DFT results

Crystal  Space group  Functional  Result
monoclinic BaCa2S6Sr3  Cm  r2SCAN  Ba–neighbour distance averaged over the 6 closest atoms 3.111 Å; Sr–neighbour distance averaged over the 6 closest atoms 3.020 Å
monoclinic Ba5S2Se4Sr  C2/m  HSE06  Ba–neighbour distance averaged over the 6 closest atoms 3.261 Å; Sr–neighbour distance averaged over the 6 closest atoms 3.200 Å
orthorhombic BaCa2O4Zn  Cmmm  r2SCAN  Ba–neighbour distance averaged over the 6 closest atoms 2.594 Å
monoclinic BaGa6Sr5  Cm  r2SCAN  Ba–neighbour distance averaged over the 6 closest atoms 3.502 Å; Sr–neighbour distance averaged over the 6 closest atoms 3.382 Å